Calculated properties

RPBE on r2SCAN geometries predicts that Cu diffusion via vacancies in B2Ta (P6/mmm) (substituting for Ta, as a complex with a vacant Ta site) (remark: not checked against measurements) has an Eb(solute–vacancy), with Eb > 0 for attraction of 0.13 eV.
scalar-relativistic PBE0 gives the Ba + La system (two neutral atoms in free space) (lowest potential curve found, separated-atom asymptote set to zero) (remark: not checked against measurements) an energy relative to the separated atoms at R = 0.35 Å of 11012.5 eV, an energy relative to the separated atoms at R = 0.4 Å of 7585.0 eV, an energy relative to the separated atoms at R = 0.45 Å of 5404.5 eV, an energy relative to the separated atoms at R = 0.5 Å of 3829.3 eV, an energy relative to the separated atoms at R = 0.6 Å of 2090.6 eV and an energy relative to the separated atoms at R = 0.7 Å of 1268.1 eV.
r2SCAN molecular dynamics gives the recoil ejection of Cl from the surface of clean Cu(100) surface after addition of 3.9 Cl/nm² (momentum imparted along the outward normal to the topmost atom, Cl, held to the surface by 4 Cl-Cu bonds, 1.01 nm² surface cell at 0 K) (remark: this method missed its lab check on differences between elements' cohesive energies; the fragment may still share charge with the slab where its flight was stopped; from the kinematics of one elastic head-on hit from behind, so not a sputtering threshold) a minimum He ion energy needed to transfer the threshold recoil energy of 9.96 eV, a minimum Ne ion energy needed to transfer the threshold recoil energy of 3.93 eV, a minimum Ar ion energy needed to transfer the threshold recoil energy of 3.64 eV, a minimum Kr ion energy needed to transfer the threshold recoil energy of 4.35 eV, a minimum Xe ion energy needed to transfer the threshold recoil energy of 5.42 eV and a lowest primary electron energy able to impart the threshold recoil of 55.6 keV.
HSE06 on r2SCAN geometries gives gold interstitial in amorphous As2Se3 (averaged over the lowest-energy site in each cell) (remark: not checked against measurements; a learned potential made the glass; the guest binds to a flaw of the glass in some cells; a charge between them is left out, as it didn't stay on the guest) a charge-state transition level (+1/+3) referenced to the VBM of 0.12 eV.
r2SCAN+rVV10 gives an N atom (bonded to O and N, and to Si and Ti of the surface) of intact adsorbed N2O on bare C54-TiSi2(001) (coverage 0.64 per nm²) (remark: the thin slab distorts; the surface is metastable, as it has a lower form; at best metastable, as a reacted form is lower) a length of the N–O bond of 1.38 Å, a r(N-N) of 1.42 Å, a r(N_ads–Si_surf) of 1.78 Å, a r(N_ads–Ti_surf) of 2.12 Å and a perpendicular height above the outermost heavy atom of the adsorbate-free substrate of 1.0 Å.
binary-encounter-Bethe (BEB) theory on Hartree-Fock orbitals with an ωB97M-V threshold gives gaseous ZnEt(SH) (name: ethyl(sulfanyl)zinc) (remark: not checked against measurements) an electron-impact total ionization cross section (TICS) at 10 eV of 0.118 Å², an electron-impact total ionization cross section (TICS) at 12 eV of 0.836 Å², an electron-impact total ionization cross section (TICS) at 15 eV of 2.32 Å², an electron-impact total ionization cross section (TICS) at 20 eV of 5.16 Å², an electron-impact total ionization cross section (TICS) at 30 eV of 8.92 Å² and an electron-impact total ionization cross section (TICS) at 50 eV of 11.9 Å².
transition-state theory on RPBE//r2SCAN+rVV10 predicts that the ligand transfer F* + AlCl3 → Cl* + AlFCl2, which hands Cl to a top Si atom (originally bonded to 3 O and 1 F) on SiO2(101) (α-cristobalite) with 4.9 F nm⁻² (1.63 nm² supercell) (remark: r2SCAN+rVV10 missed its lab check on barriers; a higher saddle may lie on the way; the products lie above the transition state) has a log10 of the rate per vacant site in s⁻¹ for barrier crossing from the gas phase, 1 Torr and 150 °C of -11.2, a log10 of the rate per vacant site in s⁻¹ for barrier crossing from the gas phase, 1 Torr and 250 °C of -8.9 and a log10 of the rate per vacant site in s⁻¹ for barrier crossing from the gas phase, 1 Torr and 350 °C of -7.3.
PBEsol on r2SCAN geometries predicts that interstitial O (2.3 Å into the electrode from the electrode's outer plane; nearest its centre are O at 0.0 Å, Ti at 2.1 Å and Ti at 2.2 Å) in a stack of TiN(001)/amorphous HfO2/TiN(001) with an excess of 5.2 O atoms nm⁻² (remark: atoms' shifts narrowly missed their lab check; one small model of the interface; the stack has a lower, rebuilt form; includes a wider rearrangement of the stack) has a defect-induced initial-state Ti 2p core-level shift for one atom 2.1 Å from the defect center of 0.07 eV, an initial-state contribution to the defect-induced Ti 2p binding-energy shift ΔEB of an individual atom 2.2 Å from the defect center (algebraically lower of 2 distinct shifts at that distance) of 0.00 eV, an average initial-state Ti 2p BE shift due to the defect for the 3 atoms in the higher-valued of 2 groups 2.2 Å from its center of 0.13 eV, a defect-induced initial-state N 1s core-level shift for one atom 2.7 Å from the defect center of 0.60 eV, a defect-induced initial-state Ti 2p core-level shift for one atom 2.8 Å from the defect center of -0.39 eV and an initial-state contribution to the defect-induced N 1s binding-energy shift ΔEB of an individual atom 2.9 Å from the defect center (algebraically lower of 2 distinct shifts at that distance) of -0.07 eV.
LAK on r2SCAN geometries predicts that an O atom (bonded to 1 In and 3 Zn; 3.54 Å from the defect) at an O vacancy (charge +2; the missing O was bonded to 1 Ga and 2 Zn; nearest metals Zn at 2.2 Å, Ga at 2.3 Å, Zn at 2.5 Å, Zn at 3.1 Å and Ga at 3.7 Å) in a-InGaZnO4 at a low density of 5.53 g/cm³ (remark: such values missed their lab check; a learned potential made the glass) has an oxygen-17 quadrupolar coupling C_Q of 2.55 MHz.
r2SCAN + SOC gives filled β-Mn-type Mo3NNi2 (structure optimized with r2SCAN) an average carrier speed at the Fermi level of 1.88 ×10⁵ m/s.
r2SCAN+rVV10 gives an O atom (bonded to H and C, and to Al of the surface) of intact adsorbed iPrOH on amorphous Al2O3 with 7.2 OH groups/nm² (θ = 0.90 nm⁻²) (remark: one small patch, and a learned potential made the glass; the surface is metastable, as it has a lower form) a length of the O–H bond of 0.97 Å, a length of the O–C bond of 1.47 Å, a r(O_ads–Al_surf) of 1.97 Å and a perpendicular height above the outermost heavy atom of the adsorbate-free substrate of -0.1 Å.
HSE06 on r2SCAN geometries predicts that an O atom (bonded to 1 In, 1 Ga and 2 Zn; 2.50 Å from the defect) at interstitial H (charge -1; as H on metal; nearest metals Zn at 1.8 Å, In at 1.8 Å, Zn at 3.0 Å, Ga at 3.0 Å and In at 3.0 Å) in In-Ga-Zn oxide (amorphous, 2:1:2 metal atomic ratio) (remark: such values missed their lab check; a learned potential made the glass; usually not the lowest form at this charge; includes a lasting rearrangement of the glass) has an oxygen-17 quadrupolar coupling C_Q of 3.28 MHz.
PBE0-D3(BJ) predicts that the gas-phase reaction GeF4(NCMe) → GeF4 + MeCN (NCMe: acetonitrile) (remark: not checked against measurements) has a ΔH_diss(298 K) of the bond of 27.2 kJ mol⁻¹ and a molar reaction entropy Δ_rS_m at 298 K and 1 bar of 126 J/(mol K).
RPBE on rescaled rev-vdW-DF2 geometries gives substitutional Ga at the Ru site 4.2 Å below the Al/Ru-terminated RuAl(110) surface (remark: the same calculation in rev-vdW-DF2 missed its lab check on pure metals) an E_subst for Ga replacing Ru, with μ(Ga) = E(GaH3, gas) − (3/2)E(H2, gas) and μ(Ru) = E(solid Ru) per atom of -0.56 eV.
rev-vdW-DF2//r2SCAN+rVV10 predicts that the etch step F2(g) → 2 F (together on a further Si), with the surface's Ge-Si and Si-F parted (the first reaction of F2 near the Ge-Si back bond of (*Si)GeF3; once the site has reacted with 2 F2) on Si0.5Ge0.5(100)(2×1) with one F per dimer atom (four-coordinate silicon site, initial bond distances 2.35, 2.37 and 2.37 Å to silicon and 2.38 Å to germanium, 1.22 nm² cell) (remark: not checked against measurements; one random arrangement of the alloy) has an initial-state adsorption energy E_ads (negative values indicate binding) of -0.10 eV and a product energy with respect to the separated reactants of -6.51 eV.
PBEsol ΔSCF on r2SCAN+rVV10 geometries predicts that a surface O atom (bonded to 3 Ru, and to Al of the adsorbate; 0.1 Å above the adsorbate-free surface's top heavy atom) beside intact adsorbed AlMe2Cl on Ru(0001), with a quarter layer of O in hcp hollows (2×2) (coverage 0.99 per nm²) (remark: its lab check passed, but had no case like this) has a binding energy of the O 1s photoemission line (zero at the Fermi level, calibrated using one measured line) of 530.92 eV.
HSE06 on r2SCAN geometries gives a Zn atom (bonded to 4 O; 3.20 Å from the defect) at interstitial H (charge -1; as H on metal; nearest metals Zn at 1.7 Å, In at 1.9 Å, In at 2.8 Å, Zn at 3.0 Å and Zn at 3.2 Å) in In-Ga-Zn oxide (amorphous, 3:1:2 metal atomic ratio) (remark: such values missed their lab check; a learned potential made the glass; usually not the lowest form at this charge; includes a lasting rearrangement of the glass; the sign means little, as η is near 1) a ⁶⁷Zn quadrupole coupling constant (C_Q) of 15.2 MHz.
PBEsol on r2SCAN+rVV10 geometries gives a free-standing ZrO2 slab (parent phase: polar orthorhombic Pca21, orientation: (111), cation layers: 5) (1 by 2 cell, polar axis c, positive face takes up 1 OH⁻ and negative face an equal number of H⁺ per 92 Å² cell) (remark: not checked against measurements) an energy of the parent bulk crystal relative to the bulk monoclinic (P21/c) phase of 52.3 meV per cation.
PBEsol ΔSCF on HSE06 geometries predicts that an O atom (bonded to 2 Si at 1.61 to 1.63 Å with an angle of 131°; 1.1 Å into the amorphous SiO2 from the interface) in a stack of SiO2-covered Ge(001) (remark: atoms' shifts narrowly missed their lab check; one small model of the interface) has an O 1s core-level shift with respect to the mean binding energy in the a-SiO2 interior of -0.58 eV, an O 1s binding energy shift without final-state screening, measured from the average line inside the amorphous SiO2 of -0.07 eV and an O 1s final-state shift vs. the mean BE inside the a-SiO2 layer of -0.51 eV.
CCSD(T)//PBE0-D3(BJ) gives the gas-phase reaction SiH(NMe2)3 → SiH(NMe2)2 + NMe2 (remark: not checked against measurements) a ΔH_diss(298 K) of the bond of 408.0 kJ mol⁻¹.
CCSD(T)//ωB97X-D3(BJ) predicts that the reaction Rh(NO)(g) → Rh(g) + NO(g) (remark: not checked against measurements; some of this molecule's thresholds have a large triples correction; a ground state's spin is unsure; an atom's spin-orbit lowering may be too small) has a BDE(0 K) of 2.79 eV.
r2SCAN gives P21/c HfO2 with 3.12% of the cations replaced by Sr, charge-balanced by O vacancies at 1.56% site concentration (epitaxially strained to the (111) plane of the polar phase at +1% biaxial strain, in its own lowest-energy orientation, single Hf31SrO63 SQS) (remark: not checked against measurements) an orientationally averaged static dielectric constant, clamped cell of 18.7, a static permittivity normal to the film at fixed strain, with its long axis at about 55° to the film's normal, its twofold axis at about 55° to the film's normal and the normal within its obtuse angle of 20.6, an orientationally averaged ε∞ of 4.66, a smallest principal static relative permittivity, strain-clamped of 16.0, an intermediate principal component of the static permittivity tensor (clamped) of 19.4 and a largest principal static dielectric constant at fixed strain of 20.8.
PBEsol (partly with r2SCAN force constants) + T-matrix and Boltzmann transport gives a substitutional Ca impurity in diamond-cubic Ge (q = -2, Ca relaxed off-site to a vacancy–interstitial-like geometry, no electron–phonon scattering, defect density 1e20 cm⁻³) (remark: the same calculation in r2SCAN missed its lab check on dopants that give free carriers; from a small supercell, whose images affect the defect strongly; the host's gap nearly or wholly closes in this functional; rough, as an atom is too loosely held to be harmonic; sensitive to a small gap between the defect's levels) an average mass-only phonon-defect scattering rate at 0.5 THz of 0.0028 ns⁻¹, an average mass-only phonon-defect scattering rate at 1 THz of 0.049 ns⁻¹, an average mass-only phonon-defect scattering rate at 1.5 THz of 0.37 ns⁻¹, an average mass-only phonon-defect scattering rate at 2 THz of 2.6 ns⁻¹, an average mass-only phonon-defect scattering rate at 3 THz of 9.8 ns⁻¹ and an average mass-only phonon-defect scattering rate at 4 THz of 2.0 ns⁻¹.
optB88-vdW//rev-vdW-DF2 predicts that atomic Cl adsorbed on Ni-terminated δ-Ni2Si(100) (axes b < a < c) (remark: the same calculation in rev-vdW-DF2 missed its lab check) has an adsorption energy E_ads (negative = bound) of -3.51 eV and a ΔE_form (ref. HCl(g) and H2(g)) of -1.31 eV.